{"compound": "trirutile LiFe2F6", "space_group": "P42nm", "method": "r²SCAN+U", "relative volume increase over the lattice with all lithium extracted [%]": -1.1, "average voltage for full Li extraction [V]": 3.86, "average lithium binding energy Eb [eV/atom]": 3.86, "energy above the convex hull of competing phases for the host emptied of all lithium [meV/atom]": 40, "energy above the convex hull with all lithium removed [meV/atom]": 40}